Calculated properties

GGA-PBEsol predicts that the (100) surface of Nb<sub>5</sub>In<sub>2</sub> in C2/m (9.9 Å film) has a calculated band gap E<sub>g</sub> of 0.00 eV.

HSE06 hybrid DFT predicts that Co2Ni3Pt5Cu6 in P1 has a calculated band gap E<sub>g</sub> of 0.00 eV.

HSE06 hybrid DFT predicts that Ca<sub>2</sub>MgWN<sub>4</sub> in Pmn2<sub>1</sub> has a calculated band gap E<sub>g</sub> of 3.71 eV.

GGA-PBEsol predicts that MgAg<sub>2</sub>Cu in Fm-3m has a calculated band gap E<sub>g</sub> of 0.00 eV.

HSE06 hybrid DFT predicts that a thin film exposing the (110) face of TiRu<sub>2</sub>Ge (about 8 Å thick, with Pb for the outermost Ge) has a calculated band gap E<sub>g</sub> of 0.00 eV.

OFR2 gives HfTiV<sub>2</sub>Mo<sub>8</sub> in Pmm2 a calculated band gap E<sub>g</sub> of 0.00 eV.

GGA-PBEsol predicts that Al<sub>3</sub>Sb<sub>2</sub>As in Cmcm has a calculated band gap E<sub>g</sub> of 0.00 eV.

r2SCAN meta-GGA predicts that the (010) surface of InGa2N2As in Imm2 (5.4 Å film) has a calculated band gap E<sub>g</sub> of 0.00 eV.